Crystal & System & Theory & Site-projected magnetic moment of the O (atomic spheres) at 5.01 fs [μB] & Site-projected magnetic moment of the O (atomic spheres) at 10.73 fs [μB] & Site-projected magnetic moment of the O (atomic spheres) at 16.65 fs [μB] & Site-projected magnetic moment of the O (atomic spheres) at 25.47 fs [μB] & Site-projected magnetic moment of the O (atomic spheres) at 36.48 fs [μB] & Site-projected magnetic moment of the O (atomic spheres) at 49.93 fs [μB] \\
\hline
initially adsorbate-free TiN(100) slab with O added at an areal density of 11.2 nm⁻² & recoil ejection of O from the surface, kick along the outward normal to the O atom, which has 2 O-Ti bonds to the surface and is outermost, 0.71 nm² cell at 0 K, one trajectory after a recoil of 10.04 eV & r²SCAN molecular dynamics & 0.00 & 0.00 & 0.83 & 1.03 & 1.21 & 1.27 \\